DFT results

formula; case; functional; remark; activation barrier from the adsorbed reactant [eV]
elementary step CH3OH* → CH2OH* + H* on the Ru(10-15) surface precovered by 2.4 Me-amd nm⁻²; 1.69 nm² cell, Me-amd: N,N'-dimethylacetamidinate; RPBE//rev-vdW-DF2; the reactant is unbound in this method, so this means little; 0.82